First-principles data

r²SCAN+rVV10 run on Ni_6 cluster on the clean GaN(10-10) surface, lowest heaped or upright form finished: smallest Ni-Ni separation within the cluster = 2.25 Å, shortest bond length to surface N = 1.86 Å, cluster net charge from Bader analysis = 0.60 e, net Hirshfeld spin moment of the cluster = 0.1 μ_B, adhesion energy relative to the free cluster frozen in its supported geometry (positive = bound) = 10.03 eV